BaPtP [P213] / DFT-r2SCAN / phonon energy below which half of the resistivity at 77 K lies 11 meV